DFT results

Within rev-vdW-DF2, tantalum replacing one titanium atom 4.2 Å below the silicon-terminated (021) face of C49-TiSi2 (b the longest axis and a the shortest) (remark: the real surface would probably be partly covered by its own adatoms) is found to have a height of Ta above the clean surface's top atoms of -4.18 Å, a displacement of Ta from the lattice site of 0.01 Å, a distance from Ta to the nearest Si of 2.60 Å, a Bader charge of Ta of 0.83 e and a largest displacement of a host atom of 0.06 Å.